First-principles data

Formula	System	Functional	Remark	Result
reaction AlH2(dmap)* → AlH(dmap)* + H* on Al/Ni-terminated NiAl(110)	dmap: 1-dimethylamino-2-propoxide	harmonic transition-state theory on RPBE//rev-vdW-DF2	-	log10 of the forward rate coefficient in s⁻¹ at 200 °C 11.2; log10 of the forward rate coefficient in s⁻¹ at 300 °C 11.5; log10 of the forward rate coefficient in s⁻¹ at 400 °C 11.6; log10 of the reverse rate constant in s⁻¹ at 300 °C, per site at unit coverages 9.3; log10 of the reactive sticking coefficient at 300 °C -0.1
SiH3Br(ads) → SiH2Br(ads) + H(ads) on hexagonal MoSi2(10-11) (Si termination)	-	harmonic transition-state theory on r2SCAN+rVV10//rev-vdW-DF2	the same calculation in rev-vdW-DF2 missed its lab check on barriers; the saddle is mainly another motion than the bond's breaking; further bonds break past the saddle	log10 of the forward rate coefficient in s⁻¹ at 200 °C 9.7; log10 of the forward rate coefficient in s⁻¹ at 300 °C 10.1; log10 of the forward rate coefficient in s⁻¹ at 400 °C 10.3; log10 of the reverse rate constant in s⁻¹ at 300 °C, per site at unit coverages 2.2; log10 of the reactive sticking coefficient at 300 °C -2.1
reaction RhO(MeCp)* → Rh(MeCp)* + O* on Rh(111)	-	harmonic transition-state theory on rev-vdW-DF2	this method missed its lab check on barriers	log10 of the forward rate coefficient in s⁻¹ at 200 °C 11.5; log10 of the forward rate coefficient in s⁻¹ at 300 °C 11.8; log10 of the forward rate coefficient in s⁻¹ at 400 °C 12.0; log10 of the reverse rate constant in s⁻¹ at 300 °C, per site at unit coverages 9.2
elementary step SiF4* → SiF3* + F* on the Ni-terminated (100) surface of δ-Ni2Si (axes b < a < c)	-	harmonic transition-state theory on RPBE//rev-vdW-DF2	the reactant is unbound in this method, so this means little	log10 of the forward rate coefficient in s⁻¹ at 200 °C 0.2; log10 of the forward rate coefficient in s⁻¹ at 300 °C 2.2; log10 of the forward rate coefficient in s⁻¹ at 400 °C 3.6
reaction Al(CH3)2(Cp)* → Al(CH3)2* + (Cp)* on Al/Ir-terminated IrAl(110)	-	harmonic transition-state theory on rev-vdW-DF2	this method missed its lab check on barriers	log10 of the forward rate coefficient in s⁻¹ at 200 °C 7.5; log10 of the forward rate coefficient in s⁻¹ at 300 °C 8.6; log10 of the forward rate coefficient in s⁻¹ at 400 °C 9.4; log10 of the reverse rate constant in s⁻¹ at 300 °C, per site at unit coverages 9.2; log10 of the reactive sticking coefficient at 300 °C 0.0
the reaction CH3C(O)CHCHCHCH* → CH3C(O)CHCHCHC* + H* on Ru(0001)	-	harmonic transition-state theory on RPBE//rev-vdW-DF2	-	log10 of the forward rate coefficient in s⁻¹ at 200 °C 10.5; log10 of the forward rate coefficient in s⁻¹ at 300 °C 10.9; log10 of the forward rate coefficient in s⁻¹ at 400 °C 11.2; log10 of the reverse rate constant in s⁻¹ at 300 °C, per site at unit coverages 8.1
CH3 ligand loss (Al(Me-amd)(CH3)* → Al(Me-amd)* + CH3*) on RhAl(110) with mixed Al/Rh termination	Me-amd: N,N'-dimethylacetamidinate	harmonic transition-state theory on r2SCAN+rVV10//rev-vdW-DF2	the same calculation in rev-vdW-DF2 missed its lab check on barriers	log10 of the forward rate coefficient in s⁻¹ at 200 °C 6.7; log10 of the forward rate coefficient in s⁻¹ at 300 °C 7.9; log10 of the forward rate coefficient in s⁻¹ at 400 °C 8.7; log10 of the reverse rate constant in s⁻¹ at 300 °C, per site at unit coverages 6.2
reaction Cu(Cp)* → Cu* + (Cp)* on Al-terminated θ-CuAl2(001)	-	harmonic transition-state theory on rev-vdW-DF2	this method missed its lab check on barriers; the saddle has no imaginary mode on a rigid slab; the surface itself rearranges	log10 of the forward rate coefficient in s⁻¹ at 200 °C 8.2; log10 of the forward rate coefficient in s⁻¹ at 300 °C 8.9; log10 of the forward rate coefficient in s⁻¹ at 400 °C 9.4
transfer of hfac from adsorbed Ir(hfac)(CO)2 to the Ir(111) surface to leave adsorbed Ir(CO)2	hfac: hexafluoroacetylacetonate	harmonic transition-state theory on r2SCAN+rVV10//rev-vdW-DF2	the same calculation in rev-vdW-DF2 missed its lab check on barriers; DFT didn't follow the whole path	log10 of the forward rate coefficient in s⁻¹ at 200 °C 4.6; log10 of the forward rate coefficient in s⁻¹ at 300 °C 6.1; log10 of the forward rate coefficient in s⁻¹ at 400 °C 7.2; log10 of the reverse rate constant in s⁻¹ at 300 °C, per site at unit coverages 6.1; log10 of the reactive sticking coefficient at 300 °C 0.0
CCO* → C2* + O* on Co(0001)	-	harmonic transition-state theory on rev-vdW-DF2	this method missed its lab check on barriers	log10 of the forward rate coefficient in s⁻¹ at 200 °C -7.4; log10 of the forward rate coefficient in s⁻¹ at 300 °C -4.1; log10 of the forward rate coefficient in s⁻¹ at 400 °C -1.7; log10 of the reverse rate constant in s⁻¹ at 300 °C, per site at unit coverages -2.6
the reaction SiCl2OC(CH3)(CHC(CH3)(O))* → acac* + SiCl2* on Ni/Si-terminated NiSi(010) (axes b < a < c)	acac: acetylacetonate	harmonic transition-state theory on RPBE//rev-vdW-DF2	the barrier may be too low, as DFT didn't follow the whole path	log10 of the forward rate coefficient in s⁻¹ at 200 °C 7.1; log10 of the forward rate coefficient in s⁻¹ at 300 °C 8.1; log10 of the forward rate coefficient in s⁻¹ at 400 °C 8.8; log10 of the reverse rate constant in s⁻¹ at 300 °C, per site at unit coverages 4.5
bond scission of adsorbed AlH(CH3)2I that gives AlH(CH3)I* and CH3* on the Al-terminated (110) surface of Al3Ti	-	harmonic transition-state theory on r2SCAN+rVV10//rev-vdW-DF2	the same calculation in rev-vdW-DF2 missed its lab check on barriers; a bond is so stretched that an adsorbate may be little more than its pieces; only an estimate, as no saddle converged	log10 of the forward rate coefficient in s⁻¹ at 200 °C 11.0; log10 of the forward rate coefficient in s⁻¹ at 300 °C 11.2; log10 of the forward rate coefficient in s⁻¹ at 400 °C 11.4